First-principles data

r²SCAN+rVV10 gives a Si atom (bonded to 4 I, and to 2 O of the surface) of intact adsorbed SiI4 on amorphous HfO2 surface at a coverage of 6.7 OH per nm² (θ = 0.84 nm⁻²) (remark: one small patch, and a learned potential made the glass; at best metastable, as a reacted form is lower) a Si-I bond length (min) of 2.59 Å, a maximum Si–I bond length of 2.79 Å, a Si(adsorbate)-O(surface) bond distance of 1.78 Å and a height h above the top non-H atom of the adsorbate-free slab of 0.3 Å.